{"formula": "monoclinic MoLa4SeS2Te8", "sg": "#8", "xc": "mBEEF", "remark": "doubtful", "D(E) averaged from about 0.4 eV below to about 0.4 eV above EF [states/eV per atom]": 0.374}
{"formula": "L12 Fe3Ga", "sg": "Pm-3m", "case": "Be substituting for Fe, 8.33% Be", "xc": "r²SCAN", "D(E) averaged from about 0.4 eV below to about 0.4 eV above EF [states/eV per atom]": 0.447, "near-EF spin polarization [%]": -28.93, "net spin magnetic moment per cell [μ_B]": 26.21, "maximum local spin moment [μ_B]": 2.534}
{"formula": "La2Pd3InSi4", "sg": "P-4m2", "case": "neutral In-on-Si antisite (site 2 of 3), 30-atom cell", "xc": "r²SCAN", "D(E) averaged from about 0.4 eV below to about 0.4 eV above EF [states/eV per atom]": 0.333}
{"formula": "CrVO4-type PVO4", "case": "neutral antisite P on the vanadium sublattice, 36 atoms per supercell", "xc": "GGA-PBEsol", "remark": "not the ground state", "D(E) averaged from about 0.4 eV below to about 0.4 eV above EF [states/eV per atom]": 0.381, "near-EF spin polarization [%]": 99.99, "net spin magnetic moment per cell [μ_B]": 10, "maximum local spin moment [μ_B]": 1.643}
{"formula": "orthorhombic Pd2PtFe3", "sg": "#47", "xc": "SOGGA", "D(E) averaged from about 0.4 eV below to about 0.4 eV above EF [states/eV per atom]": 0.788, "near-EF spin polarization [%]": -54.46, "maximum local spin moment [μ_B]": 3.012}
{"formula": "tetragonal PdAsO4", "sg": "#109", "case": "Pb-on-As substitution, 1/6 substitution", "xc": "r2SCAN+SOC", "D(E) averaged from about 0.4 eV below to about 0.4 eV above EF [states/eV per atom]": 0.287}
{"formula": "cubic NiRhV6", "sg": "#200", "xc": "HSE", "D(E) averaged from about 0.4 eV below to about 0.4 eV above EF [states/eV per atom]": 0.707, "G_VRH [GPa]": 113.1, "E_Hill [GPa]": 292.7, "C11 [GPa]": 442.4, "C12 [GPa]": 133.6, "C44 [GPa]": 91.66}
{"formula": "trigonal CoMgK2H6", "sg": "#147", "xc": "r2SCAN+rVV10", "D(E) averaged from about 0.4 eV below to about 0.4 eV above EF [states/eV per atom]": 0.276}
{"formula": "orthorhombic IrMn2O4", "sg": "#65", "xc": "r²SCAN", "D(E) averaged from about 0.4 eV below to about 0.4 eV above EF [states/eV per atom]": 0.322, "near-EF spin polarization [%]": 74.79, "maximum local spin moment [μ_B]": 4.069}
{"formula": "monoclinic NiHf3Si3", "sg": "#12", "case": "Ga-on-Si substitution (next to 7 Hf, 1 Ni and 1 Si), 1/18 substitution", "xc": "r²SCAN", "D(E) averaged from about 0.4 eV below to about 0.4 eV above EF [states/eV per atom]": 0.425}
{"formula": "Zn3PbSe4", "sg": "Pm-3m", "xc": "GGA-PBEsol", "D(E) averaged from about 0.4 eV below to about 0.4 eV above EF [states/eV per atom]": 0.175, "G_VRH [GPa]": 31.95, "E_Hill [GPa]": 83.11, "maximum phonon frequency at Γ (simulation cell) [cm-1]": 197.1, "isotropic Poisson ratio (VRH)": 0.301, "polycrystalline longitudinal elastic wave velocity vl [km/s]": 3.973}
{"formula": "CoPtO2 delafossite", "case": "Lu-on-Pt substitution, 1/7 substitution", "xc": "MS0", "D(E) averaged from about 0.4 eV below to about 0.4 eV above EF [states/eV per atom]": 0.214}
{"formula": "orthorhombic Co2MgAsP", "sg": "#42", "xc": "HSE", "D(E) averaged from about 0.4 eV below to about 0.4 eV above EF [states/eV per atom]": 0.383, "mixing energy relative to MgCo2P2 and MgCo2As2 in the I4/mmm structure [meV atom⁻¹]": 72.55}
{"formula": "MgPtGa3", "sg": "I4mm", "xc": "LDA", "D(E) averaged from about 0.4 eV below to about 0.4 eV above EF [states/eV per atom]": 0.341}
{"formula": "tetragonal Ni9TiSi2", "sg": "#123", "xc": "SG4", "D(E) averaged from about 0.4 eV below to about 0.4 eV above EF [states/eV per atom]": 0.614}
{"formula": "tetragonal MoTaN", "sg": "#129", "case": "Co-on-Mo substitution, 1/8 substitution", "xc": "LDA", "D(E) averaged from about 0.4 eV below to about 0.4 eV above EF [states/eV per atom]": 0.409, "near-EF spin polarization [%]": 1.60, "net spin magnetic moment per cell [μ_B]": 1.73, "maximum local spin moment [μ_B]": 1.154}